1. C16H11ClO in P1: HSE06+D3 (remark: doubtful) electron effective mass 6.79 mₑ
2. carbon dioxide (CO2) in Cmce, at 2 GPa: optB86b-vdW (remark: doubtful: the result may have an error that comes from the set-up or the analysis) electron effective mass 1.01 mₑ